First-principles data

InAs in F-43m, Si on As's site at the coherent twin boundary on (111), a rotation twin, charge -1 by r2SCAN (remark: not checked against measurements) → segregation energy (on the site nearest the fault plane, negative if bound, from the side of the polar fault on which the guest's energy is lower) 0.024 eV, segregation energy (on the lowest site near the fault, negative if bound, from the side of the polar fault on which the guest's energy is lower) 0.007 eV
Rh in Fm-3m, (501) surface, unreconstructed, vicinal to (100) by PBEsol (remark: not checked against measurements) → work function 4.98 eV; vs observed: Rh (fcc, Fm-3m): work function 4.8 eV (photoelectric)
a 6-atom Mo cluster on bare AlN(10-10), lowest heaped or upright form by r2SCAN+rVV10 → shortest Mo-Mo distance within the cluster 2.20 Å, shortest distance to a surface N atom 2.03 Å, net Bader charge on the cluster 0.66 e, net Hirshfeld spin moment on the cluster 0.0 μB, adhesion energy against the free cluster frozen in this shape (positive if bound) 9.96 eV
the gas-phase reaction Al(EtCp)I2 → AlHI2 + cyclo[C(CHCH3)CHCHCHCH] by r2SCAN-D4//PBE0-D3(BJ) (remark: the same calculation in ωB97M-V missed its lab check on main-group barriers; the saddle lies below the separated products; a bond opens before this saddle, over an unknown barrier) → activation enthalpy at 298 K (one step) 163.6 kJ/mol
the reaction Al(C2H5)2F* → Al(C2H5)2* + F* on Al-terminated RuAl(100) by rev-vdW-DF2 → Al-F distance in the transition state (breaking bond) 3.26 Å, magnitude of the transition state's imaginary frequency (rigid slab) 88 cm-1, net Bader charge on the adsorbate in the transition state -0.56 e, zero-point correction to the forward barrier -0.04 eV
gas-phase reaction GeMe3Br → GeMe3 + Br by PBE0-D3(BJ) → bond dissociation enthalpy at 298 K 373.6 kJ/mol, reaction entropy at 298 K and 1 bar 137 J/(mol K)
an isolated pair of neutral Hf and W atoms, lowest electronic state found, relative to the separate atoms by scalar-relativistic ωB97M-V (remark: not checked against measurements; lacks spin-orbit coupling, which matters here) → interaction energy (1.1 Å apart) 153.2 eV, interaction energy (1.2 Å apart) 92.14 eV, interaction energy (1.3 Å apart) 55.05 eV, interaction energy (1.4 Å apart) 32.27 eV, interaction energy (1.5 Å apart) 18.38 eV, interaction energy (1.6 Å apart) 10.13 eV
bare tungsten(110), reaction Mo(C6H6)2 → C12H11Mo* + H* (by C-H scission) at a full inhibitor layer of aniline (bound by aniline → C6H6N* + ½ H2; 2.0 per nm²), less one molecule per cell,, 1.48 nm² surface unit cell by r2SCAN+rVV10 (remark: not checked against measurements; a structure isn't fully relaxed) → reaction energy (from the separated reactants to the adsorbed products) -4.99 eV
RhSi in P213 by RPBE + defect scattering theory (remark: not checked against measurements; only the initial slope, as a whole at.% may add far less) → residual resistivity per at.% of excess Si (dilute limit, with Rh vacancy as the compensating defect) 194 μΩ cm
4.4 HF/nm² adsorbed on fluorinated α-Al2O3(0001) with an initial bridging-F coverage of 15.3 nm⁻², reaction HF(g) → HF(surface, split or whole), surface unit cell of 1.37 nm² by r2SCAN+rVV10 (remark: not checked against measurements; a rebuilt layer, which a real surface needn't reach) → mean reaction energy (from zero up to this coverage) -0.67 eV, mean reaction energy (from 2.9 per nm² up to this coverage) -0.73 eV
first transition state in the aqueous cleavage of the Si-C bond of SiF3-CH3 (a cluster model of a low-k organosilicate) by OH⁻ with N(CH3)4⁺, 3 further explicit waters, etchant at 1 mol/L, its parts already together, associative path; at this point: Si-O forms and H transfer by ωB97M-V/SMD//B3LYP-D4 → Si-C Wiberg bond order (bond to the leaving group) 0.85, intrinsic atomic orbital charge on the central Si 2.00 e, intrinsic atomic orbital charge on the leaving C -0.95 e, Si-O Wiberg bond order (forming bond) 0.07
methylated amorphous SiO2 (a model of SiOCH), with 2.8 Si-CH3 and 1.4 OH per nm², reaction O-H* + Ru(EtCp)2 → O-Ru(EtCp)* + EtCpH (Ru(EtCp)2 = bis(ethylcyclopentadienyl)ruthenium) at a full inhibitor layer of pivalic acid (bound by tBuCOOH + OH* → C5H9O2* + H2O; 0.7 per nm²), 1.45 nm² cell by r2SCAN+rVV10 (remark: not checked against measurements; one patch of a glass that a learned potential made; the slab may have a lower form) → transition-state energy (relative to the separated reactants) 1.80 eV, activation barrier (from the adsorbed state) 2.54 eV, shift of the transition-state energy by the inhibitor (inhibited less uninhibited surface, each at its best site) 0.61 eV, reaction energy (from the separated reactants to the adsorbed products) 0.98 eV, reaction energy (from the separated reactants to the separated products) 2.40 eV